Simulation summary

1. AuCr2SbO4 (space group P1): r²SCAN+U+rVV10 mean atomic volume 13.7 Å³ per atom
2. monoclinic LiAgF4 (space group C2/m, #12): r2SCAN ΔE for F2 release 2.03 eV per molecule, relative mass loss Δm/m_0 for the first F2 release step 10 %
3. hexagonal NbVSe4 (space group P63/mmc, #194): r²SCAN+rVV10 formation enthalpy -0.92 eV/atom
4. MnP-type vanadium monosulfide, double counting: fixed, bands: pbesol, kelvin: 600: PBEsol+DMFT at 600 K with a fixed double counting, paramagnetic E_g (DMFT, paramagnetic) 0.0 eV, mass enhancement m*/m from DFT+DMFT 1.50, DMFT Sommerfeld coefficient C_el/T per formula unit 7.2 mJ/(mol K²), maximum persistent local magnetic moment along one axis in the paramagnetic state (DMFT) 0.40 μB, largest unscreened (instantaneous) local moment along one axis within DMFT 1.89 μB
5. triclinic Fe2ScSbS5 (space group P1, #1): r²SCAN+rVV10 formation enthalpy -0.84 eV/atom
6. Cu3Fe3Sc5CrO15 (space group P31m): r²SCAN+U energy gain ΔE of the lowest spin order identified, collinear or noncollinear, vs. the candidate's own order 12.0 meV per magnetic atom, energy gain of noncollinear order at fixed geometry 13.9 meV per magnetic atom, noncollinear (NCL) energy gain ΔE vs. the lowest collinear (CL) state 12.0 meV per magnetic atom, E(lowest coplanar or collinear) − E(noncoplanar) 0.0 meV per magnetic atom, ΔE = E(FM) − E(lowest order, noncollinear included) 198 meV per magnetic atom
7. rhombohedral Ta2CuB2 (space group R-3m, #166): r2SCAN theoretical energy gap 0.00 eV
8. orthorhombic BaCr2Te4 (space group Pnma, #62): r²SCAN+rVV10 theoretical minimum direct band gap 0.41 eV